r2SCAN predicts that an O atom (bonded to 2 In and 1 Ga at 1.81 to 2.10 Å) in InGaZnO$_{4}$ (amorphous, low density, 5.24 g/cm³) (quenched structure 5, no defects) (remark: such values missed their lab check; a learned potential made the glass; the sign means little, as η is near 1) has a ¹⁷O quadrupolar coupling constant C_Q of -4.12 MHz and an asymmetry η$_{Q}$ of the quadrupole coupling tensor of 0.97.